Simulation summary

m-zirconium(IV) oxide, C-on-O substitution, O site with 3 Zr ligands, mean bond length 2.09 Å, net spin moment 2 μB when the charge is +2 and 1 μB when it is +1, metastable geometry at charge +1 by HSE06 + one-dimensional multiphonon theory (remark: one charge is never the lowest (negative U); the spin is unsure; from an extrapolated curve; other routes probably dominate; such values missed their lab check badly, and real capture can be far faster) → electron capture cross section by direct multiphonon emission at 300 K for the defect in charge state +2 4.9e-18 cm², electron capture cross section by direct multiphonon emission at 150 K for the defect in charge state +2 2.6e-18 cm², electron capture cross section by direct multiphonon emission at 450 K for the defect in charge state +2 1.3e-17 cm², Cn (300 K, direct multiphonon capture, defect charge q = +2 before capture) 3.3e-11 cm³/s, Ea of the electron capture cross section around 300 K, defect initially in charge state +2 0.05 eV
the reaction CoCl2* → CoCl* + Cl* on Co/Si-terminated CoSi(100) precovered with 13.7 Si per nm², 1.17 nm² cell by r2SCAN+rVV10//rev-vdW-DF2 (remark: the same calculation in rev-vdW-DF2 missed its lab check on clean surfaces' barriers; the saddle has no imaginary mode on a rigid slab; the slab's lower magnetic state isn't used) → transition-state energy referenced to the vapour-phase reactant -2.99 eV, change in transition-state energy from the clean surface, with both energies relative to the gas -0.31 eV
NbAs (I41md), free-standing 2.95 nm thick (001) film, 20 atomic layers, unlike faces with the top one Nb-terminated, with 8.3 F atoms/nm² adsorbed in an ordered layer on the top face by RPBE on rescaled r2SCAN geometries (remark: not checked against measurements) → E_ads per F atom (vs. ½ F2, negative = exothermic, ZPE excluded) -4.22 eV
reaction of HF with Si(OH)2F–OSi(OH)3 (model compound for SiO2) that cleaves the Si–O linkage in aqueous solution, associative attack at 1 molar etchant, with 2 more water molecules included explicitly by PBE0-D3(BJ)/SMD//B3LYP-D4 (remark: this method missed its lab check) → ΔG(separated reactants → product complex) at 25 °C 8.6 kJ mol⁻¹
amorphous 5:1:6 indium-gallium-zinc oxide, O atom (bonded to 2 In and 2 Zn at 2.03 to 2.20 Å), non-defective cell, melt-quench realization 6 by r²SCAN (remark: such values missed their lab check; a learned potential made the glass) → C_Q(¹⁷O) -1.07 MHz, electric field gradient asymmetry parameter 0.47
isolated Ni adatom on Au(100) by r2SCAN+rVV10 → shortest interatomic distance to Au at the top of the lowest hopping barrier 2.43 Å, height h at the TS of the most favorable hop, above the top atom of the clean surface 1.80 Å, Bader charge at the saddle point of the lowest-barrier hop 0.40 e, magnitude of the adatom's Hirshfeld spin moment at the transition state of the lowest-barrier hop 1.23 μB
(Li, Nb)-codoped w-GaN with Li on 16.7% and Nb on 16.7% of cation sites, zero stress, single Ga32Li8Nb8N48 SQS, lowest-energy unconstrained switching path found, 48 f.u. reversed by r2SCAN+rVV10 → volume per cation at the transition state 24.24 Å³, axial ratio c/a at the transition state 1.614, theoretical band gap (at the transition state) 0.8 eV
amorphous In-Ga oxide (In:Ga = 2:1), In atom (bonded to 6 O; 3.15 Å from the defect) at an O vacancy holding one H (charge -1; as H on metal; the missing O was bonded to 2 In and 1 Ga; nearest metals Ga at 1.5 Å, In at 2.0 Å, In at 2.6 Å, In at 3.2 Å and Ga at 3.2 Å) by r²SCAN (remark: such values missed their lab check, which had only other elements; a learned potential made the glass; it may ionize in a larger cell; metals trap two of the electrons, and in HSE06 such forms are almost never as stable as charge +1) → ¹¹⁵In NQCC (C_Q) 264 MHz, electric field gradient asymmetry parameter 0.47
3C-SiC (F-43m) with Zn on 3.12% of the C sites (1.5×10²¹ cm⁻³), periodic array of neutral dopants, at the undoped r2SCAN lattice, no spin-orbit coupling by LAK on r2SCAN geometries (remark: not checked against measurements; the valence band edge is ill-defined) → theoretical band-centre energy of the second-lowest minority-spin gap-state band, referenced to the VBM 2.08 eV, theoretical second-lowest minority-spin in-gap impurity band bottom relative to the VBM 1.97 eV, theoretical E_max of the second-lowest minority-spin gap-state band above the VB edge 2.30 eV, occupation fraction of the 2nd-lowest minority-spin gap-state band 5 %, localisation on Zn of the second-lowest minority-spin in-gap impurity band 28 %, projection of the second-lowest minority-spin in-gap impurity band onto the atoms adjacent to Zn 31 %
aqueous-phase scission of the germanium–silicon bond in GeH2(SiH3)-SiH3 (a molecular model for SiGe) by the F⁻ ion, no further explicit waters, etchant at 1 mol/L, direct path with no adduct by r2SCAN-D4/SMD//B3LYP-D4 (remark: this method missed its lab check; with so few waters the separated reactants lie too high, so the etchant seems too reactive) → ΔG of the reactant complex vs. separated reactants (25 °C) 15.2 kJ mol⁻¹, ΔG(separated reactants → product complex) at 25 °C 83.8 kJ mol⁻¹
rutile (titanium(IV) oxide), Ru-on-Ti substitution, charge +1, spin 3/2, about D2h symmetry, nucleus: O with 1 Ru at 1.96 Å and 2 Ti at 1.99 Å, 1.96 Å from the atom with the most spin, mean of 2 alike by PBEsol on HSE06 geometries → ¹⁷O isotropic hyperfine coupling constant 0.41 MHz, ¹⁷O dipolar hyperfine coupling T (A∥ = a_iso + 2T) 2.42 MHz, quadrupolar coupling constant χ of oxygen-17 -3.65 MHz, local spin population from Voronoi analysis 0.092 electrons
aqueous reaction Si(NH2)3-NH2 + HF2⁻ (Si–N scission, SiN_x cluster model), associative attack at 1 molar etchant, with 2 more water molecules included explicitly by LC-ωPBE-D3(BJ)/SMD//B3LYP-D4 (remark: this method missed its lab check; ωB97M-V's Si-N barriers are far below those from measured etch rates) → maximum Gibbs energy rise from the reactants or any minimum to a later transition state at 25 °C 43.2 kJ mol⁻¹, log10 of the Eyring rate constant per bond (s⁻¹) at 25 °C and 1 M etchant 5.2
non-crystalline Ga-Zn oxide of metal composition Ga:Zn = 1:5, Zn atom (with a share of the trapped electrons; neighbours O at 2.01, 2.07 and 2.16 Å; nearest metal Zn at 2.44 Å; 1.72 Å from the defect) at an O vacancy (charge 0; the missing O was bonded to 4 Zn; nearest metals Zn at 1.5 Å, Zn at 1.7 Å, Zn at 2.4 Å, Zn at 2.9 Å and Zn at 3.0 Å) by HSE06 ΔSCF on r2SCAN geometries (remark: not checked against measurements; a learned potential made the glass; includes a lasting rearrangement of the glass) → Zn 2p binding energy relative to the average for zinc in the defect-free film -0.46 eV
amorphous In-Ga-Zn oxide (In:Ga:Zn = 10:1:1), O atom (bonded to 3 In; 3.77 Å from the defect) at interstitial H (charge -1; as H on metal; nearest metals In at 1.8 Å, Zn at 2.2 Å, In at 2.8 Å, In at 3.2 Å and In at 3.2 Å) by r²SCAN (remark: not checked against measurements; a learned potential made the glass; usually not the lowest form at this charge; includes a lasting rearrangement of the glass; without the cell's charged background, about 0.2 eV higher per unit of positive charge; with the core hole its sign may differ) → initial-state ΔBE(O 1s) vs. the O mean in the defect-free film -0.45 eV, defect-induced initial-state shift in the O 1s binding energy of the same atom -0.31 eV
indium gallium zinc oxide (P2/m, monoclinic), complex of a N-on-O substitution and a Sn-on-Ga substitution, ordered-cation model, O site with local environment Ga×2, Zn×2, mean 2.03 Å, N↑ − N↓ equivalent to 1 μB at q = +3 and 0 μB at q = +2 by HISS (remark: one charge is never the lowest (negative U); the pair isn't bound at some charges; such values missed their lab check) → reorganisation energy λ for q = +3, starting at the q = +2 equilibrium geometry 1.41 eV, Huang–Rhys factor for lattice relaxation after the charge-state change +2 → +3, evaluated in charge state +3 46, effective phonon energy at charge +3, +3/+2 configuration coordinate 27 meV, reorganisation energy λ for q = +2, starting at the q = +3 equilibrium geometry 1.58 eV, Huang–Rhys factor for lattice relaxation after the charge-state change +3 → +2, evaluated in charge state +2 43, effective phonon energy at charge +2, +3/+2 configuration coordinate 33 meV
aqueous oxidation of the Ge-Si bond of Ge(OH)-Si at a corner of a ten-atom cage cut from silicon and capped with H, as on a (111) face, with Si elsewhere (a cluster model of SiGe) by peracetic acid, 3 additional explicit water molecules, 1 M etchant, stepwise oxidation by r2SCAN-D4/SMD//B3LYP-D4 (remark: this method missed its lab check) → ΔG of the reactant complex vs. separated reactants (25 °C) 14.3 kJ mol⁻¹, Gibbs free energy of the first transition state (Si-O bond formation) relative to the separated reactants at 25 °C 68.8 kJ mol⁻¹, ΔG(INT) vs. separated reactants (bond intact, 25 °C) 43.1 kJ mol⁻¹, Gibbs energy of the second transition state relative to the separated reactants (Ge-O forms, Ge-Si breaks and O-O breaks, 25 °C) 35.0 kJ/mol, ΔG(separated reactants → product complex) at 25 °C -400.0 kJ mol⁻¹
titanium disilicide (Cmcm, orthorhombic), Li dissolved, Δμi ≤ 0 and vacancy E_f ≥ 0 as the only bounds on the rich limits, no limits from other compounds by r²SCAN (remark: this method missed its lab check) → activation energy for Si-vacancy-mediated diffusion at equilibrium under Ti-rich conditions, referenced to the most stable site 1.12 eV, Si-rich equilibrium activation enthalpy of diffusion via V_Si, with its most stable site as the zero of energy 1.83 eV
[WO2(C6H4NO2)(OH)2]- in aqueous media, distorted octahedral, singlet, ligand bound by 1 carboxyl O and 1 ring N; ligand, in any protonation state: picolinate by B3LYP-D4/C-PCM with no outer waters → W–O(carboxyl) distance 2.208 Å, bond length d(W–N) to the ligand's ring donor atom 2.366 Å, W–oxo bond length 1.748 Å, length of the W–O(H) bond 1.964 Å
YF3(010) surface, ligand transfer F* + HCl → Cl* + HF, which hands Cl to a top Y atom (originally bonded to 8 F), 1.66 nm² supercell by ωB97M-V//r2SCAN+rVV10 (remark: r2SCAN+rVV10 missed its lab check on barriers; a lower path may exist) → reaction barrier with respect to the adsorbed reactant 0.61 eV, energy of the transition state relative to the isolated reactants 0.18 eV, reverse reaction barrier with the products still adsorbed 0.50 eV
gaseous ZrCl4(CO), name: carbonyltetrachlorozirconium by binary-encounter-Bethe (BEB) theory on G0W0 levels//ωB97X-D3(BJ) (remark: not checked against measurements) → peak electron-impact TICS 20.3 Å², energy of the electron-impact ionisation cross-section maximum 72 eV
AlH3 adsorbed on Al/Cu-terminated θ-CuAl2(101) by optB88-vdW//rev-vdW-DF2 (remark: the same calculation in rev-vdW-DF2 missed its lab check) → adsorbate binding energy (negative = attractive) -1.55 eV, formation energy referenced to solid aluminum and H2 gas -0.34 eV
unsupported (-111) nanosheet comprising 6 cationic layers of m-ZrO2 (P21/c), 2 Zr of the outermost cation layer replaced by Nd, with 1 O vacancy, per 44 Å² cell, no adsorbates by LDA on r2SCAN+rVV10 geometries (remark: not checked against measurements) → E_sol(Nd), hexagonal Nd2O3 consumed, monoclinic ZrO2 released -0.525 eV per Nd, vacuum-level step change ΔΔE_vac (doped minus undoped, dopant side minus opposite side) -1.25 eV
Y2Si2O7 with an amorphous structure, one He atom, min.-energy site, 1 cell, d(center–nearest atom) = 2.54 Å in pristine glass, min. contact d(He···Y) = 2.54 Å by rev-vdW-DF2 on r2SCAN+rVV10 geometries (remark: not checked against measurements; a learned potential made the glass) → solution energy E_sol (gas-phase reference, negative = bound) 0.07 eV
thermal ALD of Ru on Ru(0001) from Ru(C6H6)(tmm), then HI, then H2, doses: 10 Pa for 2 s then 100 Pa for 10 s then 100 Pa for 10 s, with 5 s purges, tmm: trimethylenemethane by a mean-field microkinetic model on rev-vdW-DF2 (worse than guessing on published processes) (remark: this model missed its lab check; the model has no sink for the precursor's carbon, so any that stays limits growth; no growth of Ru, with solid C favoured; that may be false, as this functional puts deposition too far uphill) → net Ru growth per cycle at 100 °C 0.0095 atoms/nm²